| formula | symmetry | case | theory | remark | result |
|---|---|---|---|---|---|
| Ag3As11 | Cm | biaxially strained by +2% in the (001) plane | DSH | - | computed minimum direct band gap 1.395 eV |
| Na2CdSnTe4 | I-4 | - | AM05+U | - | average volume per atom 38.5 Å3/atom |
| V2WTaS8 | Pmm2 | - | LDA | - | total magnetic moment per atom 0.04 μB/atom |
| SnTi2Sr3O9 | P-3m1 | uniaxially strained by -2.4% along [11-20] | PBEsol | without LO-TO splitting | highest Γ-point phonon frequency 840 cm^-1 |
| Al6Cu | C2/m | - | BEEF-vdW | - | average volume per atom 15.6 Å3/atom |
| CuIrZr4 | Cmmm | - | MACE-MPA-0 (machine-learned potential) | without LO-TO splitting | highest Γ-point phonon frequency 198 cm^-1 |
| GePb3C3Sn | Amm2 | - | LDA | doubtful: it includes the strain energy of another functional's geometry | E_form 1.23 eV/atom |
| Ag8Cr | I4/mmm | - | PBEsol | - | elastic stiffness constant C13 104.1 GPa; elastic stiffness constant C33 142.7 GPa; elastic stiffness constant C44 56.23 GPa; maximum atom-resolved spin moment 3.870 μB; VRH Poisson's ratio 0.362; vL (polycrystal) 4.011 km/s |